Computed values

Formula & System & Method & Remark & 0 K dissociation energy [eV] \\
\hline
gas-phase dissociation SnH2Ph⁻ → SnH2 + Ph⁻ & - & ωB97M-V//ωB97X-D3(BJ) & not checked against measurements & 3.03 \\
the gas-phase dissociation SiMe2(SiMe3)⁺ → SiMe(SiMe3)⁺ + CH3 & - & ωB97M-V//ωB97X-D3(BJ) & not checked against measurements & 3.88 \\
SnCl⁻ formation by gas-phase elimination of atomic I from SnClI⁻ & - & ωB97M-V//ωB97X-D3(BJ) & not checked against measurements & 3.07 \\
[PH$_2$(NCO)]⁻ (loose complex) → H⁻ + PH(NCO) in the gas phase & - & ωB97M-V//ωB97X-D3(BJ) & not checked against measurements & 2.70 \\
gas-phase dissociation Mo(C4H6)(CO)3⁻ → Mo(CO)3⁻ + 1,3-C4H6 & ligand: butadiene & ωB97M-V//ωB97X-D3(BJ) & not checked against measurements & 2.85 \\
the gas-phase dissociation SbO⁻ → Sb + O⁻ & - & ωB97M-V//ωB97X-D3(BJ) & not checked against measurements & 4.15 \\
NH$_2$⁻ + ReO$_2$ fragmentation channel of gas-phase ReO$_2$(NH$_2$)⁻ & - & ωB97M-V//ωB97X-D3(BJ) & not checked against measurements & 5.67 \\
Co(CO)(NO)(OH$_2$)⁺ → NO⁺ + Co(CO)(OH$_2$) (gas phase) & - & ωB97M-V//ωB97X-D3(BJ) & not checked against measurements; spin-contaminated & 4.34 \\